orthorhombic Ba₄YZnRuMoO₁₂ [Pmmn] | r2SCAN+U+rVV10 | largest atomic magnetic moment 1.55 μ_B | saturation magnetization 0.00 T | energy of the lowest non-ferromagnetic order relative to the ferromagnetic state -26 meV per magnetic atom
monoclinic LaTi₃O₆ [P2₁/c] | r2SCAN+U (remark: the magnetic order is undecided) | largest atomic magnetic moment 0.66 μ_B | energy of the lowest non-ferromagnetic order relative to the ferromagnetic state -23 meV per magnetic atom